First-principles data

When an atomically thin sheet of PtTiSeS₂Te is calculated with DFT (PBEsol), the mixing energy relative to isostructural TiPtSe₃Te and TiPtS₃Te sheets is -18.98 meV/atom.
When the (111) surface of Mo [Im-3m] (4.5 Å film) is calculated with MACE-MPA-0 (machine-learned potential), the surface formation energy is 3.05 J m⁻². When Mo (Im-3m) is measured, the mean surface energy is 1.96 J/m² (solid at melting point).
When orthorhombic La₂PbO₄ [Cmcm] is calculated with DFT (PBE), the effective mass of electrons is 0.64 mₑ.
When a sheet of 1T-HfS2 [P-3m1] (4 layers) is calculated with PBE+D3(BJ), the mean NN distance is 2.537 Å, the thickness between the outermost atoms is 20.19 Å and the average interlayer distance d is 5.761 Å.
When the (100) surface of TiVO4 [Cmmm] (12.9 Å film) is calculated with r2SCAN meta-GGA, the EA is 5.96 eV.
We ran vdW-DF-C09 on a neutral As interstitial in Ga3AlN2As2 [P3m1] (32-atom cell, from the pure elements) (remark: doubtful: it includes the strain energy of another functional's geometry) and found that its E_form is 2.15 eV.
When a neutral Te vacancy (V_Te) (next to 3 Bi) in a sheet of GeBiSbTe₄ (vs. pure elements, 28 atoms/cell) is calculated with PET-OMat-S (machine-learned potential), the E_form is 1.29 eV.
We ran rVV10 on a sheet of TiSnSe4 [Pmn21] (4 layers) and found that its cleavage energy is 0.42 J m⁻².